compound & space group & case & functional & remark & result & experiment \\
\hline
Y$_2$In$_2$S & #166 & - & GGA-PBEsol & - & electronic density of states near the Fermi level (within about 0.2 eV) 0.619 states/eV per atom & - \\
Ti2GaN & P63/mmc & on the lattice of Ti2AlN & HSE & - & electronic density of states near the Fermi level (within about 0.2 eV) 0.303 states/eV per atom & - \\
La2Pd2SiAs & P-6m2 & - & rev-vdW-DF2 & - & electronic density of states near the Fermi level (within about 0.2 eV) 0.561 states/eV per atom & - \\
ZrTiMo & I4mm & - & r2SCAN-L & - & electronic density of states near the Fermi level (within about 0.2 eV) 1.500 states/eV per atom; average v$_F$ 2.471 10⁵ m/s & - \\
TiSeTe & #164 & - & OFR2 & - & electronic density of states near the Fermi level (within about 0.2 eV) 0.388 states/eV per atom & - \\
trigonal BaSi$_2$ & - & uniaxially strained by -0.8% along [11-20] & LDA & - & electronic density of states near the Fermi level (within about 0.2 eV) 0.349 states/eV per atom; average v$_F$ 6.035 10⁵ m/s; energy difference ΔE with respect to the unstrained lattice 0.359 meV atom⁻¹; axial stress under uniaxial loading (tensile positive) -0.748 GPa & - \\
SnTiGe2Te2 & P4mm & +2.4% strain along [001], no Poisson relaxation & LDA & - & electronic density of states near the Fermi level (within about 0.2 eV) 0.461 states/eV per atom; energy difference ΔE with respect to the unstrained lattice 3.715 meV atom⁻¹; axial stress under uniaxial loading (tensile positive) 2.096 GPa & - \\
InAl$_2$ & #166 & - & GGA-PBEsol & - & electronic density of states near the Fermi level (within about 0.2 eV) 0.388 states/eV per atom; Hill-averaged shear modulus G$_H$ 10.33 GPa; VRH Young's modulus 29.01 GPa; single-crystal elastic constant C11 66.75 GPa; single-crystal elastic constant C12 46.59 GPa; single-crystal elastic constant C13 39.06 GPa & - \\
Sr2CdAu & Amm2 & - & r2SCAN+SOC & - & electronic density of states near the Fermi level (within about 0.2 eV) 0.657 states/eV per atom; average v$_F$ 4.187 10⁵ m/s & - \\
YCuTl5 & P4/mmm & on the lattice of YCuIn5 & r²SCAN & doubtful & electronic density of states near the Fermi level (within about 0.2 eV) 0.458 states/eV per atom & - \\
CdP$_2$ & #164 & - & r2SCAN+rVV10 & - & electronic density of states near the Fermi level (within about 0.2 eV) 0.148 states/eV per atom; average v$_F$ 6.267 10⁵ m/s & - \\
Ruddlesden-Popper Sr$_2$MnO$_4$ & - & +2.4% equibiaxial strain in (100), other strain components zero & GGA-PBEsol & not the ground state & electronic density of states near the Fermi level (within about 0.2 eV) 0.186 states/eV per atom; spin polarisation in the vicinity of the Fermi level 99.97 %; maximum local spin moment 2.458 μB; energy difference ΔE with respect to the unstrained lattice 13.69 meV atom⁻¹; average in-plane normal stress (+ tensile, − compressive) 6.751 GPa & unstrained Sr2MnO4 (K2NiF4 type, I4/mmm): ordered moment = 2.42 μB (for Mn, along c, neutron diffraction) \\